Calculated properties

DFT-PBEsol run on AgHfPd (P4/nmm) finished: cell volume per atom = 17.4 Å³ per atom